polar orthorhombic (Pca21) Hf₀.₅Zr₀.₅O₂ with Ge on 6.25% of the cation sites, (001) film at -2% biaxial strain, one quasi-random Hf15Zr15Ge2O64 cell, single domain, axis 1 the long one and 3 along the polarization as counted from fluorite by r²SCAN (remark: not checked against measurements) → stiffness coefficient C44 90 GPa, stiffness coefficient C55 84 GPa, stiffness coefficient C66 133 GPa
polar orthorhombic (Pca21) HfO₂ with Ce on 12.5% of the cation sites, (111) film at -2% biaxial strain, one quasi-random Hf28Ce4O64 cell, single domain, axis 1 the long one and 3 along the polarization as counted from fluorite by PBEsol (remark: not checked against measurements) → stiffness coefficient C44 85 GPa, stiffness coefficient C55 86 GPa, stiffness coefficient C66 123 GPa
polar o-HfO₂ with 3.12% of the cations replaced by Mg and 1.56% of the O sites left vacant as compensation, (111) film at 0% biaxial strain, one quasi-random Hf31MgO63 cell, single domain, axis 1 the long one and 3 along the polarization as counted from fluorite by PBEsol (remark: not checked against measurements) → stiffness coefficient C44 85 GPa, stiffness coefficient C55 83 GPa, stiffness coefficient C66 121 GPa
polar o-ZrO₂ with 3.12% of the cations replaced by Ca and 1.56% of the O sites left vacant as compensation, (001) film at 0% biaxial strain, one quasi-random Zr31CaO63 cell, single domain, axis 1 the long one and 3 along the polarization as counted from fluorite by r²SCAN+rVV10 (remark: not checked against measurements) → stiffness coefficient C44 83 GPa, stiffness coefficient C55 81 GPa, stiffness coefficient C66 114 GPa
Ba/W co-substituted Pca2₁ ZrO₂ (Ba on 6.25% of cation sites, W on 6.25% of cation sites), stress-free, one quasi-random Zr28Ba2W2O64 cell, single domain, axis 1 the long one and 3 along the polarization as counted from fluorite by r²SCAN (remark: not checked against measurements; the polar phase is strongly distorted) → stiffness coefficient C44 47 GPa, stiffness coefficient C55 39 GPa, stiffness coefficient C66 69 GPa
polar orthorhombic (Pca21) ZrO₂ with Ce on 9.38% of the cation sites, stress-free, one quasi-random Zr29Ce3O64 cell, single domain, axis 1 the long one and 3 along the polarization as counted from fluorite by PBEsol (remark: not checked against measurements) → stiffness coefficient C44 77 GPa, stiffness coefficient C55 76 GPa, stiffness coefficient C66 109 GPa
polar o-Hf₀.₂₅Zr₀.₇₅O₂ with 3.12% of the cations replaced by Ca and 1.56% of the O sites left vacant as compensation, stress-free, one quasi-random Zr24Hf7CaO63 cell, single domain, axis 1 the long one and 3 along the polarization as counted from fluorite by r²SCAN+rVV10 (remark: not checked against measurements) → stiffness coefficient C44 85 GPa, stiffness coefficient C55 83 GPa, stiffness coefficient C66 117 GPa
polar orthorhombic (Pca21) HfO₂ with Si on 6.25% of the cation sites, (001) film at -2% biaxial strain, one quasi-random Hf30Si2O64 cell, single domain, axis 1 the long one and 3 along the polarization as counted from fluorite by LDA (remark: not checked against measurements) → stiffness coefficient C44 93 GPa, stiffness coefficient C55 95 GPa, stiffness coefficient C66 141 GPa
polar o-Hf₀.₅Zr₀.₅O₂ with 3.12% of the cations replaced by Mg and 1.56% of the O sites left vacant as compensation, stress-free, one quasi-random Zr16Hf15MgO63 cell, single domain, axis 1 the long one and 3 along the polarization as counted from fluorite by LDA (remark: not checked against measurements) → stiffness coefficient C44 84 GPa, stiffness coefficient C55 88 GPa, stiffness coefficient C66 125 GPa
polar orthorhombic (Pca21) Hf0.5Zr0.5O2 with Al on 6.25% of the cation sites and compensating vacancies on 1.56% of the O sites, (001) film at -2% biaxial strain, one quasi-random Hf15Zr15Al2O63 cell, single domain, axis 1 the long one and 3 along the polarization as counted from fluorite by LDA (remark: not checked against measurements) → stiffness coefficient C44 76 GPa, stiffness coefficient C55 82 GPa, stiffness coefficient C66 127 GPa
ZrO₂ doped with 12.5% Nb (cation-site basis) in the polar orthorhombic Pca2_1 phase, with 3.12% cation vacancies (cation-site basis) as charge compensation, stress-free, one quasi-random Zr27Nb4O64 cell, single domain, axis 1 the long one and 3 along the polarization as counted from fluorite by PBEsol (remark: not checked against measurements) → stiffness coefficient C44 67 GPa, stiffness coefficient C55 75 GPa, stiffness coefficient C66 110 GPa
Hf₀.₅Zr₀.₅O₂ in the polar orthorhombic phase (space group Pca2_1, No. 29) with uncompensated V_O on 1.56% of O sites, stress-free, one quasi-random Hf16Zr16O63 cell, single domain, axis 1 the long one and 3 along the polarization as counted from fluorite by HSE06 (remark: not checked against measurements) → stiffness coefficient C44 94 GPa, stiffness coefficient C55 88 GPa, stiffness coefficient C66 130 GPa
polar orthorhombic (Pca21) HfO2 with Ca on 3.12% of the cation sites and compensating vacancies on 1.56% of the O sites, (111) film at -3% biaxial strain, one quasi-random Hf31CaO63 cell, single domain, axis 1 the long one and 3 along the polarization as counted from fluorite by LDA (remark: not checked against measurements) → stiffness coefficient C44 93 GPa, stiffness coefficient C55 98 GPa, stiffness coefficient C66 137 GPa
polar orthorhombic Hf₀.₅Zr₀.₅O₂ (No. 29) with 3.12% of the anions replaced by N and 1.56% of the O sites vacant to balance charge, (001) film at +2% biaxial strain, one quasi-random Hf16Zr16O61N2 cell, single domain, axis 1 the long one and 3 along the polarization as counted from fluorite by r²SCAN (remark: not checked against measurements) → stiffness coefficient C44 81 GPa, stiffness coefficient C55 64 GPa, stiffness coefficient C66 95 GPa
polar o-HfO₂ with 6.25% of the cations replaced by Al and 1.56% of the O sites left vacant as compensation, (001) film at 0% biaxial strain, one quasi-random Hf30Al2O63 cell, single domain, axis 1 the long one and 3 along the polarization as counted from fluorite by r²SCAN+rVV10 (remark: not checked against measurements) → stiffness coefficient C44 75 GPa, stiffness coefficient C55 63 GPa, stiffness coefficient C66 107 GPa
polar orthorhombic (Pca21) Hf0.5Zr0.5O2 with Ga on 12.5% of the cation sites and Ta on 12.5% of the cation sites, stress-free, one quasi-random Hf12Zr12Ga4Ta4O64 cell, single domain, axis 1 the long one and 3 along the polarization as counted from fluorite by r²SCAN (remark: not checked against measurements; the polar phase is strongly distorted) → stiffness coefficient C44 69 GPa, stiffness coefficient C55 30 GPa, stiffness coefficient C66 76 GPa
polar orthorhombic ZrO₂ doped with 12.5% Ce (cation-site basis), dopant-ordered by filling adjacent cation planes perpendicular to the Pca2_1 c axis in turn, stress-free, Zr28Ce4O64 cell, single domain, axis 1 the long one and 3 along the polarization as counted from fluorite by r²SCAN (remark: not checked against measurements) → stiffness coefficient C44 80 GPa, stiffness coefficient C55 70 GPa, stiffness coefficient C66 105 GPa
polar orthorhombic (Pca21) Hf0.75Zr0.25O2 with uncompensated vacancies on 4.69% of the O sites, stress-free, one quasi-random Hf24Zr8O61 cell, single domain, axis 1 the long one and 3 along the polarization as counted from fluorite by LDA (remark: not checked against measurements) → stiffness coefficient C44 89 GPa, stiffness coefficient C55 94 GPa, stiffness coefficient C66 134 GPa
polar o-Hf₀.₅Zr₀.₅O₂ with 6.25% of the cations replaced by Y and 1.56% of the O sites left vacant as compensation, (001) film at -2% biaxial strain, one quasi-random Hf15Zr15Y2O63 cell, single domain, axis 1 the long one and 3 along the polarization as counted from fluorite by LDA (remark: not checked against measurements) → stiffness coefficient C44 87 GPa, stiffness coefficient C55 92 GPa, stiffness coefficient C66 135 GPa
polar Pca2₁ phase of ZrO₂ with 6.25 cat.% Sc and F on 3.12% of anion sites, stress-free, one quasi-random Zr30Sc2O62F2 cell, single domain, axis 1 the long one and 3 along the polarization as counted from fluorite by LDA (remark: not checked against measurements) → stiffness coefficient C44 85 GPa, stiffness coefficient C55 91 GPa, stiffness coefficient C66 126 GPa
polar o-HfO₂ with 6.25% of the cations replaced by Sc and 1.56% of the O sites left vacant as compensation, (001) film at +3% biaxial strain, one quasi-random Hf30Sc2O63 cell, single domain, axis 1 the long one and 3 along the polarization as counted from fluorite by PBEsol (remark: not checked against measurements) → stiffness coefficient C44 76 GPa, stiffness coefficient C55 48 GPa, stiffness coefficient C66 85 GPa
polar orthorhombic (Pca21) HfO2 with La on 6.25% of the cation sites, Ce on 3.12% of the cation sites and compensating vacancies on 1.56% of the O sites, stress-free, one quasi-random Hf29La2CeO63 cell, single domain, axis 1 the long one and 3 along the polarization as counted from fluorite by PBEsol (remark: not checked against measurements) → stiffness coefficient C44 83 GPa, stiffness coefficient C55 75 GPa, stiffness coefficient C66 110 GPa
Hf₀.₂₅Zr₀.₇₅O₂ in the polar orthorhombic phase (space group Pca2_1, No. 29) with uncompensated V_O on 1.56% of O sites, stress-free, one quasi-random Zr24Hf8O63 cell, single domain, axis 1 the long one and 3 along the polarization as counted from fluorite by HSE06 (remark: not checked against measurements) → stiffness coefficient C44 92 GPa, stiffness coefficient C55 86 GPa, stiffness coefficient C66 126 GPa
polar o-ZrO₂ with 6.25% of the cations replaced by Gd and 1.56% of the O sites left vacant as compensation, (111) film at +1% biaxial strain, one quasi-random Zr30Gd2O63 cell, single domain, axis 1 the long one and 3 along the polarization as counted from fluorite by r²SCAN (remark: not checked against measurements) → stiffness coefficient C44 71 GPa, stiffness coefficient C55 62 GPa, stiffness coefficient C66 97 GPa
polar orthorhombic (Pca21) Hf0.75Zr0.25O2 with Al on 12.5% of the cation sites and compensating vacancies on 3.12% of the O sites, stress-free, one quasi-random Hf21Zr7Al4O62 cell, single domain, axis 1 the long one and 3 along the polarization as counted from fluorite by r²SCAN (remark: not checked against measurements) → stiffness coefficient C44 80 GPa, stiffness coefficient C55 31 GPa, stiffness coefficient C66 83 GPa
polar Pca2₁ orthorhombic Hf₀.₅Zr₀.₅O₂, (001) film at +1% biaxial strain, one quasi-random Hf16Zr16O64 cell, single domain, axis 1 the long one and 3 along the polarization as counted from fluorite by PBEsol (remark: not checked against measurements) → stiffness coefficient C44 85 GPa, stiffness coefficient C55 82 GPa, stiffness coefficient C66 117 GPa
polar orthorhombic (Pca21) ZrO2 with Gd on 12.5% of the cation sites and Nb on 12.5% of the cation sites, stress-free, one quasi-random Zr24Gd4Nb4O64 cell, single domain, axis 1 the long one and 3 along the polarization as counted from fluorite by HSE06 (remark: not checked against measurements; the polar phase is strongly distorted) → stiffness coefficient C44 63 GPa, stiffness coefficient C55 23 GPa, stiffness coefficient C66 68 GPa
polar orthorhombic (Pca21) Hf0.25Zr0.75O2 with Ge on 3.12% of the cation sites, stress-free, one quasi-random Zr24Hf7GeO64 cell, single domain, axis 1 the long one and 3 along the polarization as counted from fluorite by PBEsol (remark: not checked against measurements) → stiffness coefficient C44 80 GPa, stiffness coefficient C55 78 GPa, stiffness coefficient C66 115 GPa
polar orthorhombic (Pca21) Hf₀.₅Zr₀.₅O₂ with Te on 3.12% of the cation sites, stress-free, one quasi-random Zr16Hf15TeO64 cell, single domain, axis 1 the long one and 3 along the polarization as counted from fluorite by HSE06 (remark: not checked against measurements) → stiffness coefficient C44 94 GPa, stiffness coefficient C55 87 GPa, stiffness coefficient C66 124 GPa
polar orthorhombic (Pca21) ZrO₂ with Te on 6.25% of the cation sites, stress-free, one quasi-random Zr30Te2O64 cell, single domain, axis 1 the long one and 3 along the polarization as counted from fluorite by PBEsol (remark: not checked against measurements) → stiffness coefficient C44 81 GPa, stiffness coefficient C55 84 GPa, stiffness coefficient C66 113 GPa
La/P co-substituted Pca2₁ Hf₀.₅Zr₀.₅O₂ (La on 6.25% of cation sites, P on 6.25% of cation sites), stress-free, one quasi-random Hf14Zr14La2P2O64 cell, single domain, axis 1 the long one and 3 along the polarization as counted from fluorite by PBEsol (remark: not checked against measurements; the polar phase is strongly distorted; a more distorted form of the stress-free polar phase is lower) → stiffness coefficient C44 62 GPa, stiffness coefficient C55 17 GPa, stiffness coefficient C66 57 GPa
HfO₂ in the polar orthorhombic Pca2_1 structure doped with Sn at 3.12% of cation sites and containing uncompensated O vacancies at 1.56% of O sites, stress-free, one quasi-random Hf31SnO63 cell, single domain, axis 1 the long one and 3 along the polarization as counted from fluorite by LDA (remark: not checked against measurements) → stiffness coefficient C44 91 GPa, stiffness coefficient C55 95 GPa, stiffness coefficient C66 132 GPa